DFT results

| crystal | case | theory | remark | thermodynamically stable charge state with the Fermi level at the Si valence band maximum [e] | defect charge state with the Fermi level at the Si conduction band edge [e] |
|---|---|---|---|---|---|
| an O vacancy near the interface of Al2O3 on Si(001) | 5.3 Å into the amorphous Al2O3 from interface 2, the lower (001) face of Si against Al2O3, at a site bonded to 3 Al | HSE06 | one site in one model; shallow levels aren't counted; includes a wider rearrangement of the stack; a lower structure may be missing | 2 | 0.00 |
| interstitial H near the interface of ZrO2/SiO2 on Si(001) | 1.0 Å into the amorphous ZrO2 from interface 3, the second interface of SiO2 with ZrO2, bonded to 1 O at charge +1, bonded to 2 Zr at charge -1 | HISS | one site in one model; shallow levels aren't counted; its depth differs with its charge | 1 | -1 |
| B on the Si site near the interface of Si4O5N2 on Si(001) | z = 1.1 Å into Si, with z = 0 at interface 1 | HSE06 | one site in one model; shallow levels aren't counted | 1 | -1 |
| O-vacancy–2H complex near the interface of a HfO2 overlayer on Si(001) | a-HfO2 region, 1.1 Å from interface 1 (top face of Si(001) facing HfO2) | HISS | one site in one model; shallow levels aren't counted | 2 | 0.00 |
| V_O+N near the SiO2-on-Si(001) interface (model 3) | z = 5.6 Å into amorphous SiO2, with z = 0 at interface 1 | HISS | one site in one model; shallow levels aren't counted | 0.00 | -1 |
| V_O near an interface of HfO2/SiO2/Si(001) | d = 0.1 Å into a-SiO2 from the second SiO2–HfO2 interface (#3), 3 Hf nearest neighbours | TASK | one site in one model; shallow levels aren't counted | 1 | 0.00 |